DFT results

formula & symmetry & functional & resistivity times mean free path along worst axis [×10⁻¹⁶ Ω m²] & spin polarisation of current [%] \\
\hline
PtNiCoFe & No. 47 & r2SCAN meta-GGA & 10.9 & 56 \\